r2SCAN+D4 gives Zn3GaO4 in I-42m a density of states within about 0.4 eV of the Fermi energy of 0.100 states/eV per atom.
GGA-PBEsol predicts that the (101) surface plane of ZnAgY4 in P4/mmm (10.2 Å film) has a density of states within about 0.2 eV of the Fermi energy of 1.374 states/eV per atom.
optB88-vdW predicts that AgRhTi4 in P4/mmm has a density of states within about 0.2 eV of the Fermi energy of 0.608 states/eV per atom.
EV93 predicts that the (110) surface plane of NiPt3 in Pmmm (8.8 Å film) has a total magnetic moment per atom of 0.5 μ_B/atom.
r2SCAN+rVV10 gives AlCoTaLi in F-43m a volume of 13 Å^3/atom.
r2SCANh gives neutral V_P (site 6 of 8) in Al5Ga2InP8 in Pm (32-atom cell) (remark: doubtful) a calculated largest energy gap near the Fermi level of 0.691 eV, a total spin magnetic moment of the cell of 0.500 μB and a max. atomic spin moment ms of 0.077 μB.
HSE gives Sn substituting for Al (site 1 of 5) in Ti3Ru8Al5 in I4mm (1 in 10) an energy of substitution of 0.8 eV.
HISS gives Bi_Co in PtCoLa2O6 in P2_1/c (1 in 4) a total spin magnetic moment of the cell of 8 μB and a max. atomic spin moment ms of 2.697 μB.
r²SCAN gives Pd2YSb in P6_3/mmc an a-axis length of 4.530 Å, a unit cell dimension c of 9.097 Å, a density of 8.702 g/cm^3, a mean nearest-neighbour (NN) spacing of 2.803 Å and a minimum interatomic distance of 2.738 Å.
GGA-PBEsol predicts that Ru_Co (site 6 of 8) in CuNi2Co4 in P3m1 (4.17% Ru) has a density of states within about 0.4 eV of the Fermi energy of 1.059 states/eV per atom, a spin polarization around the Fermi energy of -47.83 %, a total spin magnetic moment of the cell of 42.87 μB and a max. atomic spin moment ms of 1.706 μB.
r²SCAN gives a neutral Rh-on-Mg antisite (next to 3 Ag, 4 Au, 6 Mg and 1 Rh) in Mg4RhAu2Ag in R-3m (32-atom cell) an average nearest-neighbor outward relaxation at the defect site of -0.029 Å and a maximum displacement of a host atom from its unrelaxed position of 0.123 Å.
M08-HX predicts that Cd_Tl (site 2 of 2) in SnTl2SrCl6 in R3 (1 in 8) has a calculated HOMO-LUMO gap of 3.211 eV, a total spin magnetic moment of the cell of 1 μB and a max. atomic spin moment ms of 0.378 μB.
HSE predicts that neutral V_Ta (9-fold site) in Cu2Ta3 in I4/mmm (25-atom cell, Cu-rich) (remark: doubtful: it includes the strain energy of another functional's geometry) has a formation energy of 2.9 eV.
SCAN+rVV10 predicts that Mg5SrSe5S in Cm has a reciprocal of the direction-averaged inverse hole effective mass of 0.480 m₀.
TM gives P substituting for Ge (site 3 of 5) in SnGe5Si8 in Imm2 (1 in 10) (remark: doubtful: it includes the strain energy of another functional's geometry) an energy of substitution of 0.4 eV.
HSE12s gives Se_In in Bi2Te3-type indium(III) telluride in R-3m (1 in 14) a density of states within about 0.4 eV of the Fermi energy of 0.153 states/eV per atom.
r2SCAN+rVV10 gives Sc_Te (site 1 of 3) in alpha-arsenic telluride (1 in 18) an energy of substitution of -0.8 eV.
GGA-PBEsol predicts that Ir_Pt (next to 6 Fe, 6 Mn, 1 Pd and 1 Pt) in PdPt2Fe6Mn3 in Pmm2 (1 in 4) has an energy of substitution of 0.2 eV.
r2SCAN+rVV10+SOC predicts that W_Ag (site 1 of 2) in 4H-silver in P6_3/mmc (1 in 36) (remark: doubtful) has a density of states within about 0.4 eV of the Fermi energy of 0.329 states/eV per atom.
rVV10 predicts that Br_Te in Ca2TeCl2 in P-3m1 (1 in 6) (remark: doubtful: the moment doesn't fit the electron count, so bands are partly filled on this k-mesh) has a total spin magnetic moment of the cell of 0.861 μB and a max. atomic spin moment ms of 0.049 μB.
r²SCAN gives the (0001) surface of RhAl3 in P63/mmc (7.7 Å film) a surface energy σ of 1.5 J m-2.
HISS+SOC predicts that the (110) surface plane of antimony thiophosphate (SbPS4) in C222_1 (10.9 Å film) (remark: doubtful: the cells may differ in a second way, such as a distortion that only some of them made, so their differences needn't come from the stated change) has an ionisation energy of 7.1 eV.
GGA-PBEsol gives the (0001) surface plane of Ag6Au8Pt in R-3 (11.6 Å film) a work function φ of 5.0 eV.
MS-PBEl gives the (001) surface plane of Y2SiS in I4_1/amd (11.3 Å film) a work function φ of 3.6 eV.
r²SCAN gives a neutral Ge-on-Ir antisite (4-fold site) in Y4Ir7Ge6 in Im-3m (34-atom cell) an average nearest-neighbor outward relaxation at the defect site of 0.170 Å and a maximum displacement of a host atom from its unrelaxed position of 0.171 Å.
WC predicts that Zr4In2AlGa in P4/mmm has a calculated band gap Eg of 0.0 eV.
HSE gives the (11-20) surface plane of Sn8AgAu6 in R-3 (8.1 Å film) (remark: doubtful: it includes the strain energy of another functional's geometry) a surface energy σ of 0.5 J m-2.
MACE-MPA-0 (machine-learned potential) gives the (10-10) surface plane of RuTiP in P-62m (16.1 Å film) a surface energy σ of 2.1 J m-2.
HSE gives Cd6Mg2S3Se5 in Cm a calculated largest energy gap near the Fermi level of 1.964 eV and a calculated HOMO-LUMO gap of 1.964 eV.
r²SCAN gives neutral V_As (site 2 of 2) in AlIn3P3As in Cm (32-atom cell, from the pure elements) a formation energy of 3.4 eV.
r²SCAN predicts that Co_In in indium antimonide-I (1 in 16) (remark: doubtful) has an energy of substitution of 1.6 eV.
GGA-PBEsol predicts that IrFeCaP2 in I-4m2 has an enthalpy of formation of -0.9 eV atom⁻¹.